Relaxed structures from a DFT study of interstitial H near the interface of Si3N4 on GaN(1-100)

They can include metastable forms and reference structures, such as a clean host or a free molecule. Learned potentials proposed many of the starting structures, and made any amorphous part.

A periodic cell (Ga80H19N150Si50, charge +1), relaxed in HSE06:
299
Lattice="12.7344 0 0 0 10.3688 0 -0.7444 -0.0573 24.4299" pbc="T T T"
Ga 4.685 2.421 0.455
Ga 10.942 2.441 0.535
Ga 7.79 2.597 0.458
N 4.56 4.47 0.524
N 1.423 9.602 0.6
Ga 1.467 2.521 0.684
N 10.835 4.457 0.746
N 1.302 4.563 0.688
N 7.697 4.612 0.698
N 10.846 9.692 0.689
N 4.734 9.698 0.836
Ga 1.281 7.682 0.917
Ga 10.838 7.725 0.931
Ga 4.558 7.755 0.936
Ga 7.719 7.715 0.966
N 7.771 9.653 0.976
N 9.34 1.95 1.538
Ga 12.538 10.329 1.525
N 3.097 1.926 1.595
N 12.545 1.915 1.554
N 6.252 1.987 1.564
Ga 2.958 5.134 1.582
Ga 3.033 10.335 1.637
Ga 9.355 0.011 1.738
Ga 6.11 5.131 1.69
Ga 9.284 5.139 1.742
Ga 12.448 5.142 1.695
N 2.917 7.086 1.748
Ga 6.222 0.05 1.79
N 6.106 7.067 1.835
N 12.42 7.101 1.845
N 9.288 7.077 1.875
Ga 12.523 2.539 3.442
Ga 3.024 2.558 3.45
Ga 9.341 2.556 3.448
N 2.972 4.512 3.437
N 12.529 9.716 3.418
Ga 6.182 2.569 3.453
N 6.13 4.508 3.506
N 9.309 4.495 3.545
N 12.495 4.491 3.508
N 2.978 9.697 3.465
N 9.357 9.714 3.549
Ga 2.94 7.733 3.572
Ga 6.132 7.75 3.623
Ga 9.315 7.751 3.649
Ga 12.48 7.757 3.622
N 6.166 9.714 3.579
N 1.402 1.93 4.365
N 4.593 1.93 4.404
N 7.761 1.932 4.404
N 10.938 1.925 4.389
Ga 1.373 5.139 4.407
Ga 4.538 5.153 4.432
Ga 1.378 10.345 4.382
Ga 4.554 10.348 4.441
Ga 10.963 10.345 4.424
Ga 10.913 5.141 4.463
Ga 7.719 5.152 4.463
N 1.355 7.097 4.478
N 4.525 7.107 4.491
N 7.715 7.104 4.525
N 10.905 7.097 4.53
Ga 7.763 10.352 4.47
Ga 1.388 2.558 6.236
N 1.377 9.701 6.224
Ga 4.574 2.569 6.261
Ga 7.75 2.565 6.268
Ga 10.936 2.553 6.259
N 1.382 4.511 6.252
N 4.553 4.521 6.268
N 7.724 4.513 6.289
N 10.914 4.502 6.293
Ga 1.365 7.74 6.304
Ga 7.723 7.748 6.343
Ga 10.909 7.738 6.344
Ga 4.542 7.751 6.319
N 4.545 9.708 6.265
N 7.753 9.703 6.281
N 10.954 9.697 6.26
Ga 6.149 -0.015 7.164
N -0.196 1.917 7.184
N 2.975 1.933 7.181
N 6.158 1.94 7.205
N 9.346 1.922 7.19
Ga -0.213 5.134 7.195
Ga 9.314 5.14 7.224
Ga 2.966 5.153 7.204
Ga 6.139 5.159 7.221
N 2.951 7.108 7.22
N 6.127 7.113 7.242
N 9.309 7.094 7.244
N 12.512 7.09 7.218
Ga -0.192 10.331 7.187
Ga 2.952 10.346 7.176
Ga 9.355 10.336 7.171
Ga -0.19 2.534 9.046
Ga 2.983 2.583 9.031
Ga 9.346 2.552 9.046
N -0.209 4.486 9.03
N 2.984 4.532 9.049
Ga -0.241 7.724 9.043
Ga 2.953 7.755 9.045
N -0.181 9.681 9.022
N 2.961 9.711 9.007
N 6.151 9.725 8.974
N 9.346 9.68 8.981
Ga 6.163 2.592 9.063
N 6.145 4.535 9.059
N 9.295 4.5 9.062
Ga 9.287 7.725 9.077
Ga 6.132 7.769 9.074
Ga 4.566 0.032 9.869
Ga 7.757 -0.018 9.868
Ga 10.912 5.095 9.946
N 10.893 7.049 9.941
N 1.352 7.094 9.948
Ga 10.936 10.289 9.906
N 1.419 1.909 9.99
N 7.762 1.946 9.992
N 10.949 1.877 9.966
N 4.554 1.992 10.006
Ga 1.379 5.133 9.959
Ga 4.576 5.176 10.011
Ga 7.71 5.156 10.039
N 4.534 7.128 9.983
N 7.694 7.107 10.036
Ga 1.398 10.322 9.989
N 7.759 9.687 11.636
N 4.614 9.781 11.642
N 10.948 9.589 11.688
Ga 1.459 2.528 11.831
Ga 10.973 2.462 11.82
N 10.902 4.404 11.752
N 1.406 4.472 11.784
Ga 10.836 7.647 11.762
Ga 1.297 7.737 11.751
Ga 4.485 7.825 11.781
Ga 7.797 2.598 11.853
Ga 4.568 2.673 11.867
N 4.608 4.621 11.882
N 7.657 4.551 11.904
Ga 7.652 7.765 11.891
N 1.434 9.695 11.855
Ga 6.226 0.05 12.539
N 6.174 1.97 12.643
N -0.298 6.967 12.642
Ga 9.359 10.15 12.614
Ga -0.235 4.968 12.702
N 2.854 7.105 12.708
Ga -0.229 10.251 12.742
N 9.382 1.741 12.786
N -0.096 1.858 12.75
Ga 9.332 4.964 12.781
Ga 2.944 5.17 12.759
N 9.27 6.947 12.764
Ga 3.137 10.336 12.762
N 6 7.376 12.936
N 3.034 1.933 12.982
Ga 6.12 5.305 13.034
H 6.167 2.146 13.647
N 3.842 9.171 14.143
H 11.974 9.882 14.138
Si 2.671 7.987 14.229
N 8.966 9.206 14.204
Si -0.299 7.428 14.307
Si 5.456 8.56 14.347
Si -0.109 2.394 14.45
N 9.301 3.889 14.368
N -0.303 4.056 14.351
N 3.168 4.355 14.416
Si 9.277 7.549 14.437
N 6.372 9.975 14.368
Si 9.582 2.2 14.501
Si 2.912 2.672 14.642
N 1.059 8.455 14.626
N 6.016 5.01 14.992
N 10.878 7.513 14.963
N 11.167 1.788 15.121
Si 7.878 10.048 15.178
N 1.399 2.153 15.396
H 11.173 0.854 15.511
Si 4.474 4.439 15.522
N 0.276 6.306 15.453
N 8.421 6.328 15.489
N 8.584 1.237 15.623
N 2.876 7.158 15.696
N 4.268 2.667 15.809
Si 9.174 4.691 15.848
Si -0.369 4.832 15.847
N 5.577 7.59 15.756
H 10.93 7.277 15.945
Si 6.759 6.317 16.025
Si 1.276 7.462 16.102
H 7.325 3.527 16.446
N 10.771 4.855 16.515
N 7.695 9.057 16.543
Si 4.198 7.132 16.689
H 6.724 8.79 16.668
N 2.219 0.13 16.931
N 8.247 3.569 16.879
N 4.266 5.387 16.989
Si 1.603 1.776 17.128
H 1.574 4.858 17.108
N 0.639 4.483 17.227
Si 8.646 1.892 17.282
Si 4.428 2.25 17.461
N 0.808 8.041 17.591
H 9.902 9.799 17.594
N 6.61 6.276 17.896
Si 8.525 9.482 17.945
Si 1.025 9.74 17.872
N 4.771 0.617 18.037
N 12.037 9.954 17.953
N 2.844 2.538 18.134
Si 10.851 5.348 18.119
N 3.83 8.12 18.082
Si 3.427 9.857 18.109
Si 5.378 5.109 18.244
N 7.73 0.684 18.3
N 0.246 1.994 18.309
N 10.093 2.124 18.277
N 5.604 3.304 18.251
N 10.902 7.04 18.305
Si 12.076 8.216 18.467
Si 11.477 1.052 18.708
Si 0.35 3.708 18.718
H 2.343 6.192 18.83
Si 6.207 0.29 19.022
N 9.327 5.141 18.976
N 8.46 8.091 18.961
N 11.566 4.23 19.243
Si 6.858 7.526 19.269
N 2.075 9.885 19.281
Si 9.95 3.528 19.406
Si 9.532 6.852 19.387
Si 3.42 7.001 19.395
N 6.035 9.021 19.402
N 4.762 5.863 19.702
Si 2.795 2.999 19.792
Si 5.785 2.784 19.911
N 1.566 4.198 19.91
H 7.494 4.362 19.896
N -0.163 8.359 20.084
H 5.352 8.948 20.15
N 11.023 0.45 20.355
H 1.892 0.941 20.474
N 5.997 1.19 20.506
N 4.299 3.296 20.527
Si 1.461 8.887 20.521
N 6.942 3.857 20.593
N 2.8 7.81 20.8
N 9.443 2.838 20.93
H 12.063 3.365 20.946
N 2.18 1.785 20.996
N 9.967 6.894 21.007
N 6.875 7.24 20.999
Si 4.799 4.841 21.12
H 10.667 6.179 21.214
Si 11.856 9.509 21.162
H 7.063 6.291 21.284
Si 10.598 1.7 21.544
N -0.629 2.508 21.488
Si 1.754 5.01 21.463
H 2.982 1.512 21.588
N 0.691 9.819 21.778
Si 8.014 3.241 21.882
N 3.355 5.249 21.878
Si 0.899 2.335 22.186
Si 5.883 1.015 22.292
N 1.157 6.39 22.366
Si 9.781 7.828 22.39
Si 6.942 8.275 22.443
H 11.553 3.904 22.465
Si 2.633 7.435 22.499
N 10.983 9.057 22.534
N 1.23 3.913 22.635
N 8.519 9.037 22.646
N 5.58 4.86 22.69
N 5.74 9.6 22.669
N 7.106 2.11 22.905
N 8.448 4.608 22.855
N 11.457 4.838 22.856
N 2.677 9.176 23.083
N 4.383 1.265 23.249
N 10.143 1.323 23.186
Si 0.33 5.197 23.438
Si 4.079 5.302 23.442
Si 9.838 10.022 23.388
Si 1.207 10.067 23.377
Si 6.998 5.341 23.529
Si 4.173 9.921 23.516
N 1.021 1.386 23.558
Si 9.954 5.156 23.581
N 6.901 7.037 23.645
N 9.901 6.818 23.73
N 3.752 6.934 23.683
H -0.005 6.771 24.104
H 6.973 9.853 24.423

A periodic cell (Ga80H19N150Si50, net moment 1 μB), relaxed in HSE06:
299
Lattice="12.7344 0 0 0 10.3688 0 -0.7444 -0.0573 24.4299" pbc="T T T"
Ga 4.685 2.42 0.456
Ga 10.938 2.438 0.528
Ga 7.785 2.593 0.454
N 4.559 4.467 0.531
N 1.426 9.606 0.619
Ga 1.465 2.525 0.66
N 1.293 4.574 0.7
N 7.692 4.608 0.702
N 10.844 9.69 0.692
N 10.827 4.456 0.753
Ga 1.278 7.684 0.913
Ga 4.553 7.749 0.93
Ga 10.835 7.724 0.931
N 4.733 9.69 0.854
Ga 7.713 7.71 0.964
N 7.768 9.649 0.982
N 9.337 1.948 1.544
Ga 12.54 10.334 1.521
N 3.094 1.929 1.6
N 12.542 1.919 1.556
N 6.254 1.989 1.583
Ga 2.953 5.133 1.579
Ga 3.031 10.338 1.637
Ga 9.354 0.01 1.736
Ga 6.104 5.127 1.687
Ga 9.278 5.136 1.741
Ga 12.442 5.143 1.695
Ga 6.22 0.052 1.794
N 2.914 7.084 1.755
N 6.102 7.062 1.839
N 12.415 7.101 1.85
N 9.283 7.075 1.879
Ga 12.521 2.539 3.436
Ga 3.022 2.558 3.446
Ga 9.339 2.555 3.445
N 2.97 4.513 3.443
N 12.526 9.718 3.423
Ga 6.181 2.57 3.458
N 6.128 4.509 3.512
N 9.305 4.495 3.549
N 12.491 4.492 3.514
N 2.977 9.698 3.474
Ga 2.938 7.734 3.57
Ga 6.129 7.75 3.621
Ga 9.312 7.75 3.648
Ga 12.478 7.758 3.621
N 6.166 9.713 3.587
N 9.356 9.714 3.553
N 1.399 1.931 4.369
N 4.591 1.931 4.411
N 7.761 1.932 4.413
N 10.936 1.926 4.393
Ga 1.371 5.139 4.405
Ga 4.535 5.153 4.432
Ga 1.377 10.346 4.381
Ga 4.552 10.348 4.442
Ga 10.962 10.346 4.424
Ga 10.91 5.14 4.462
Ga 7.717 5.152 4.464
N 1.353 7.098 4.482
N 4.523 7.107 4.496
N 7.712 7.104 4.529
N 10.902 7.097 4.534
Ga 7.763 10.352 4.471
Ga 1.387 2.558 6.236
N 1.376 9.701 6.229
Ga 4.573 2.569 6.262
Ga 7.75 2.565 6.271
Ga 10.935 2.552 6.259
N 1.381 4.511 6.255
N 4.552 4.521 6.273
N 7.723 4.513 6.293
N 10.913 4.502 6.297
Ga 1.364 7.74 6.304
Ga 7.721 7.747 6.344
Ga 10.907 7.737 6.345
Ga 4.541 7.751 6.32
N 4.545 9.708 6.27
N 7.753 9.703 6.286
N 10.953 9.697 6.264
Ga 6.149 -0.016 7.166
N -0.197 1.917 7.187
N 2.974 1.933 7.185
N 6.157 1.94 7.21
N 9.346 1.921 7.195
Ga -0.214 5.133 7.196
Ga 9.313 5.139 7.227
Ga 2.965 5.152 7.205
Ga 6.138 5.158 7.224
N 2.95 7.107 7.224
N 6.126 7.113 7.246
N 9.307 7.093 7.247
N 12.511 7.09 7.221
Ga -0.193 10.331 7.189
Ga 2.951 10.346 7.178
Ga 9.355 10.336 7.174
Ga -0.19 2.532 9.05
Ga 2.982 2.581 9.034
N -0.209 4.484 9.033
Ga -0.241 7.722 9.045
Ga 2.953 7.753 9.047
N -0.181 9.679 9.025
N 2.961 9.71 9.01
N 6.152 9.723 8.977
N 9.346 9.678 8.984
Ga 9.347 2.55 9.05
Ga 6.163 2.59 9.067
N 2.984 4.53 9.052
N 6.145 4.534 9.062
N 9.295 4.498 9.066
Ga 9.287 7.723 9.079
Ga 6.132 7.766 9.077
Ga 4.567 0.03 9.871
Ga 7.757 -0.021 9.873
N 10.892 7.045 9.941
N 1.353 7.091 9.949
Ga 10.937 10.286 9.91
N 1.419 1.906 9.993
N 7.762 1.943 9.996
N 10.95 1.874 9.97
N 4.554 1.99 10.008
Ga 1.379 5.13 9.963
Ga 10.912 5.091 9.95
Ga 4.576 5.173 10.016
Ga 7.71 5.152 10.044
N 4.534 7.126 9.985
N 7.695 7.104 10.039
Ga 1.398 10.32 9.992
N 7.76 9.682 11.639
N 4.615 9.777 11.643
N 10.949 9.584 11.69
Ga 1.461 2.521 11.838
Ga 10.976 2.455 11.827
N 10.903 4.398 11.754
N 1.407 4.466 11.786
Ga 10.835 7.641 11.764
Ga 1.298 7.732 11.755
Ga 4.487 7.821 11.786
Ga 7.799 2.593 11.859
Ga 4.567 2.668 11.874
N 7.659 4.545 11.907
N 4.611 4.615 11.883
Ga 7.654 7.76 11.897
N 1.435 9.69 11.855
Ga 6.227 0.043 12.544
N 6.175 1.964 12.647
N -0.299 6.959 12.635
Ga 9.361 10.143 12.62
Ga -0.234 4.959 12.71
N 2.856 7.098 12.706
Ga -0.227 10.244 12.748
N 9.383 1.734 12.788
N -0.095 1.85 12.753
Ga 9.333 4.956 12.788
Ga 2.945 5.163 12.764
N 9.271 6.939 12.766
Ga 3.139 10.331 12.767
N 6.003 7.369 12.935
N 3.035 1.927 12.983
Ga 6.121 5.298 13.043
H 6.167 2.14 13.651
N 3.847 9.161 14.137
H 11.971 9.872 14.14
Si 2.675 7.978 14.23
N 8.966 9.195 14.204
Si -0.295 7.417 14.301
N 9.302 3.88 14.37
N -0.31 4.044 14.353
N 3.173 4.347 14.416
Si 9.279 7.538 14.443
Si 5.459 8.55 14.353
N 6.375 9.966 14.37
Si 9.584 2.191 14.507
Si -0.104 2.384 14.459
N 1.061 8.445 14.614
Si 2.911 2.665 14.653
N 6.018 4.999 14.993
N 10.883 7.504 14.962
N 11.169 1.775 15.119
Si 7.882 10.038 15.183
N 1.401 2.149 15.398
N 0.289 6.287 15.425
H 11.174 0.856 15.542
Si 4.476 4.425 15.529
N 8.421 6.318 15.489
N 8.588 1.226 15.623
N 2.879 7.152 15.695
N 4.267 2.658 15.813
N 5.576 7.577 15.755
Si 9.178 4.681 15.854
Si -0.364 4.824 15.852
H 10.94 7.27 15.945
Si 6.759 6.306 16.034
Si 1.276 7.447 16.095
H 7.324 3.52 16.464
N 10.774 4.853 16.515
N 7.698 9.04 16.542
Si 4.199 7.121 16.697
H 6.724 8.79 16.676
N 2.222 0.115 16.907
N 8.254 3.556 16.879
N 4.267 5.377 16.988
Si 1.612 1.76 17.142
H 1.57 4.871 17.125
N 0.633 4.502 17.239
Si 8.651 1.88 17.29
Si 4.413 2.247 17.479
N 0.786 8.025 17.567
H 9.905 9.779 17.591
N 6.609 6.261 17.896
Si 8.527 9.467 17.948
Si 1.027 9.724 17.855
N 12.035 9.948 17.945
N 4.772 0.61 18.042
N 2.838 2.529 18.143
Si 10.861 5.337 18.125
N 3.842 8.104 18.085
Si 3.422 9.848 18.112
N 5.617 3.294 18.239
N 7.733 0.669 18.292
N 0.231 1.999 18.271
N 10.095 2.112 18.279
Si 5.372 5.094 18.253
N 10.905 7.03 18.311
Si 12.074 8.214 18.469
Si 11.495 1.049 18.71
Si 0.364 3.698 18.728
H 2.336 6.188 18.846
Si 6.21 0.283 19.023
N 9.332 5.13 18.975
N 8.462 8.075 18.962
N 11.568 4.214 19.243
N 2.074 9.841 19.239
Si 6.859 7.512 19.271
Si 9.954 3.515 19.41
Si 9.535 6.837 19.392
Si 3.417 6.994 19.408
N 6.048 9.011 19.389
N 4.763 5.853 19.71
Si 5.793 2.775 19.905
Si 2.75 2.893 19.862
N 1.563 4.18 19.918
H 7.5 4.363 19.9
N -0.157 8.368 20.079
H 5.334 8.939 20.108
N 11.046 0.463 20.364
N 6.04 1.184 20.509
N 4.308 3.264 20.503
Si 1.471 8.916 20.518
N 6.946 3.853 20.591
N 2.802 7.813 20.81
N 9.437 2.827 20.929
N 2.083 1.822 20.99
H 12.057 3.349 20.954
N 9.972 6.884 21.012
N 6.877 7.233 21
H 3.926 10.07 21.006
Si 4.778 4.796 21.114
H 10.678 6.176 21.223
Si 11.868 9.51 21.168
H 2.701 1.092 21.313
H 6.95 6.271 21.292
Si 1.746 4.977 21.471
Si 10.607 1.708 21.558
N -0.656 2.542 21.566
N 0.692 9.772 21.81
Si 8.015 3.237 21.879
N 3.348 5.213 21.88
Si 0.94 2.319 22.152
Si 5.886 1.015 22.3
N 1.158 6.382 22.368
Si 9.778 7.824 22.388
Si 6.939 8.266 22.444
H 11.561 3.908 22.474
Si 2.616 7.437 22.505
N 10.972 9.059 22.53
N 8.513 9.029 22.647
N 1.207 3.914 22.664
N 5.577 4.85 22.687
N 5.753 9.592 22.686
N 7.112 2.11 22.911
N 8.445 4.602 22.86
N 11.449 4.849 22.869
N 2.682 9.171 23.113
N 10.126 1.318 23.196
N 4.433 1.256 23.312
Si 0.326 5.191 23.433
Si 4.072 5.29 23.434
Si 9.829 10.017 23.386
Si 1.21 10.073 23.386
Si 6.992 5.332 23.525
Si 4.181 9.923 23.529
N 1.012 1.382 23.561
Si 9.948 5.157 23.583
N 6.891 7.029 23.647
N 9.885 6.819 23.735
N 3.742 6.921 23.682
H 0.004 6.812 24.087
H 6.96 9.846 24.427

A periodic cell (Ga80H19N150Si50, charge -1), relaxed in HSE06:
299
Lattice="12.7344 0 0 0 10.3688 0 -0.7444 -0.0573 24.4299" pbc="T T T"
H 7.668 9.962 0.098
Ga 4.672 2.488 0.476
Ga 10.948 2.47 0.539
Ga 7.79 2.639 0.468
N 4.583 4.518 0.523
Ga 1.467 2.556 0.672
N 1.32 4.607 0.711
N 7.708 4.652 0.689
N 1.432 9.642 0.654
N 10.857 9.712 0.744
N 10.837 4.481 0.753
Ga 1.287 7.715 0.916
Ga 4.562 7.793 0.931
N 4.714 9.749 0.927
Ga 7.73 7.732 1.027
Ga 10.842 7.745 0.954
N 7.775 9.673 1.071
Ga 12.547 10.364 1.545
N 12.548 1.95 1.578
N 3.088 1.975 1.625
N 6.253 2.029 1.597
N 9.343 1.98 1.562
Ga 2.974 5.174 1.579
Ga 3.015 0.014 1.677
Ga 6.12 5.166 1.681
Ga 9.293 5.161 1.738
Ga 12.451 5.167 1.688
Ga 9.367 0.043 1.773
Ga 6.22 0.094 1.844
N 2.928 7.122 1.763
N 6.099 7.099 1.863
N 9.301 7.096 1.919
N 12.429 7.123 1.86
Ga 12.52 2.569 3.447
N 2.974 4.548 3.45
N 12.526 9.743 3.448
Ga 3.016 2.596 3.463
Ga 6.179 2.605 3.467
Ga 9.338 2.584 3.455
N 6.129 4.544 3.513
N 12.493 4.52 3.517
N 2.967 9.73 3.506
N 9.306 4.522 3.556
Ga 2.938 7.764 3.578
Ga 6.124 7.781 3.643
Ga 12.481 7.783 3.628
N 6.158 9.743 3.631
N 9.359 9.741 3.591
Ga 9.317 7.779 3.677
Ga 1.369 0.005 4.404
Ga 10.965 0.004 4.445
N 1.395 1.96 4.386
N 4.587 1.962 4.423
N 7.758 1.96 4.424
N 10.936 1.952 4.406
Ga 1.37 5.167 4.408
Ga 4.536 5.183 4.437
Ga 4.542 0.01 4.465
Ga 7.762 0.011 4.494
Ga 7.717 5.18 4.467
Ga 10.911 5.165 4.465
N 1.355 7.123 4.492
N 4.519 7.135 4.511
N 7.71 7.13 4.545
N 10.909 7.12 4.551
Ga 1.376 2.581 6.246
N 1.362 9.721 6.245
Ga 4.563 2.594 6.272
Ga 7.742 2.589 6.278
Ga 10.928 2.575 6.267
N 1.371 4.533 6.259
N 4.543 4.544 6.279
N 7.715 4.536 6.299
N 10.905 4.524 6.302
Ga 1.355 7.761 6.312
Ga 4.529 7.774 6.333
N 4.53 9.73 6.289
N 7.744 9.725 6.305
N 10.946 9.718 6.282
Ga 7.713 7.769 6.357
Ga 10.904 7.758 6.359
Ga 2.935 -0.003 7.189
Ga 6.137 0.005 7.174
Ga 9.347 -0.013 7.184
N -0.207 1.936 7.197
N 9.338 1.942 7.2
N 2.962 1.953 7.192
N 6.147 1.96 7.214
Ga 2.952 5.171 7.21
Ga 6.128 5.178 7.228
Ga 9.306 5.159 7.231
Ga 12.511 5.152 7.204
N 2.938 7.125 7.231
N 12.505 7.107 7.231
Ga -0.204 10.351 7.204
N 6.116 7.132 7.252
N 9.301 7.112 7.254
Ga 2.961 2.593 9.04
N -0.226 4.497 9.038
N -0.199 9.692 9.034
N 2.935 9.721 9.014
N 6.131 9.736 8.979
N 9.333 9.693 8.989
Ga -0.207 2.546 9.059
Ga 6.146 2.605 9.071
Ga 9.333 2.566 9.056
N 2.96 4.541 9.053
N 6.127 4.548 9.063
N 9.281 4.513 9.068
Ga -0.256 7.735 9.055
Ga 9.273 7.737 9.086
Ga 2.93 7.764 9.055
Ga 6.114 7.78 9.084
Ga 4.542 0.04 9.867
Ga 7.74 -0.006 9.867
N 10.879 7.057 9.944
Ga 10.92 10.3 9.918
N 1.4 1.914 9.999
N 10.932 1.886 9.974
N 4.535 1.998 10.004
N 7.745 1.957 9.991
Ga 1.357 5.138 9.975
Ga 10.897 5.103 9.961
Ga 4.551 5.181 10.012
Ga 7.695 5.165 10.044
N 1.333 7.099 9.959
N 4.512 7.133 9.98
N 7.679 7.115 10.033
Ga 1.376 10.327 10.004
N 7.736 9.692 11.624
N 4.576 9.776 11.63
N 10.927 9.591 11.691
Ga 1.432 2.523 11.848
Ga 10.953 2.465 11.837
N 10.881 4.405 11.76
N 1.375 4.466 11.792
Ga 10.816 7.647 11.77
Ga 1.267 7.729 11.772
Ga 4.45 7.819 11.783
Ga 7.779 2.601 11.858
Ga 4.533 2.668 11.873
N 4.57 4.614 11.869
N 7.637 4.552 11.898
Ga 7.633 7.77 11.893
N 1.403 9.687 11.858
Ga 6.19 0.049 12.51
N 6.149 1.972 12.63
Ga 9.335 10.152 12.613
Ga -0.262 4.955 12.736
N 9.253 6.948 12.747
N -0.328 6.958 12.651
N 2.826 7.089 12.715
N 9.357 1.742 12.78
N -0.122 1.85 12.758
Ga 9.307 4.966 12.798
Ga 2.912 5.154 12.776
Ga -0.255 10.246 12.758
Ga 3.103 10.324 12.763
N 5.978 7.367 12.905
N 3.006 1.914 12.973
Ga 6.082 5.29 13.008
H 6.141 2.131 13.637
N 3.8 9.158 14.124
H 11.947 9.87 14.146
Si 2.635 7.969 14.247
N 8.922 9.195 14.179
Si -0.331 7.41 14.324
Si 5.414 8.551 14.325
N 6.318 9.975 14.322
N 9.3 3.886 14.368
N -0.328 4.033 14.373
N 3.133 4.308 14.411
Si 9.247 7.54 14.431
Si 9.552 2.195 14.508
Si -0.13 2.372 14.475
N 1.024 8.436 14.635
Si 2.879 2.627 14.656
N 5.968 4.956 14.927
N 10.844 7.512 14.973
N 11.135 1.761 15.116
Si 7.823 10.054 15.133
N 1.376 2.102 15.399
N 0.253 6.274 15.439
N 8.387 6.302 15.42
Si 4.442 4.382 15.515
H 11.132 0.848 15.55
N 8.534 1.234 15.59
N 2.841 7.134 15.703
N 5.516 7.537 15.682
N 4.242 2.612 15.807
Si 9.178 4.676 15.867
Si -0.392 4.811 15.885
Si 6.714 6.27 15.915
H 10.89 7.272 15.959
Si 1.241 7.426 16.124
H 7.342 3.459 16.377
N 7.601 9.068 16.471
N 10.756 4.846 16.552
Si 4.179 7.073 16.682
H 6.624 8.905 16.674
N 8.243 3.526 16.847
N 2.189 0.059 16.914
N 4.215 5.32 16.976
H 1.593 4.791 17.087
Si 1.598 1.708 17.155
N 0.65 4.446 17.225
Si 8.632 1.853 17.291
H 9.864 9.886 17.333
Si 4.415 2.181 17.477
N 0.767 7.978 17.609
N 6.585 6.179 17.685
Si 8.55 9.462 17.82
Si 0.999 9.673 17.892
N 12.011 9.893 17.991
N 4.777 0.536 18.054
N 2.841 2.466 18.15
N 3.832 8.06 18.076
Si 3.404 9.805 18.105
N 5.61 3.237 18.23
Si 5.38 5.043 18.2
Si 10.818 5.326 18.195
N 7.719 0.633 18.285
N 0.23 1.953 18.283
N 10.085 2.053 18.284
N 10.889 6.963 18.42
Si 12.036 8.136 18.525
Si 11.486 1.006 18.727
Si 0.369 3.665 18.725
N 8.557 8.054 18.706
H 2.359 6.153 18.95
Si 6.225 0.164 19.049
N 9.319 4.991 18.984
Si 6.998 7.383 18.976
N 11.585 4.154 19.254
N 6.117 8.848 19.326
N 2.079 9.823 19.25
Si 9.977 3.451 19.42
Si 3.458 6.983 19.435
Si 9.269 6.703 19.595
N 4.844 5.853 19.682
H 7.535 4.192 19.834
Si 5.787 2.689 19.899
Si 2.762 2.862 19.867
N 1.58 4.147 19.92
H 5.359 8.704 19.982
N -0.13 8.354 20.123
N 7.649 6.583 20.308
N 11.072 0.457 20.407
N 5.98 1.09 20.54
N 4.326 3.251 20.5
Si 1.494 8.916 20.541
N 6.973 3.74 20.562
H 7.297 5.751 20.728
N 2.867 7.853 20.833
H 12.075 3.326 20.934
N 2.116 1.799 21.018
N 9.463 2.787 20.962
H 11.157 6.852 20.957
N 10.154 6.996 21.019
Si 4.824 4.789 21.082
Si 11.885 9.501 21.204
H 2.777 1.144 21.409
H 6.443 7.987 21.379
Si 1.787 4.978 21.462
Si 10.643 1.704 21.598
N -0.626 2.552 21.593
N 3.394 5.227 21.849
N 0.715 9.763 21.842
Si 8.04 3.229 21.884
Si 0.969 2.33 22.165
Si 5.847 1.082 22.367
N 1.207 6.39 22.374
Si 9.793 7.844 22.416
H 11.601 3.933 22.462
Si 2.648 7.486 22.519
Si 6.896 8.453 22.647
N 11.002 9.075 22.593
N 1.262 3.924 22.675
N 5.623 4.908 22.652
N 8.536 9.073 22.733
N 8.471 4.624 22.841
N 7.101 2.154 22.938
N 11.496 4.851 22.914
N 5.761 9.77 22.966
N 10.159 1.336 23.244
N 2.707 9.216 23.159
N 4.338 1.371 23.318
Si 0.368 5.196 23.433
Si 4.112 5.329 23.405
Si 9.861 10.037 23.437
Si 1.218 10.096 23.413
Si 7.031 5.396 23.496
N 1.013 1.403 23.583
Si 9.977 5.182 23.562
Si 4.153 10.037 23.628
N 3.774 6.953 23.684
N 6.909 7.083 23.7
N 9.871 6.836 23.768
H 0.05 6.875 24.07
